Mn₂RhZr₃ [P4/mmm] by r2SCAN + SOC => magnetic anisotropy energy density 0.19 MJ/m³, magnetocrystalline anisotropy energy 0.064 meV per magnetic atom